Simulation summary

Ta substituting for Sc at the Σ5 (210)[001] symmetric tilt grain boundary in L12 Al3Sc, substituting on the most open Sc site, one solute atom per 1.12 nm²; DFT (r2SCAN) (remark: not checked against measurements); solute segregation energy, referenced to a substitutional site in bulk Al3Sc (negative values favour segregation): 0.68 eV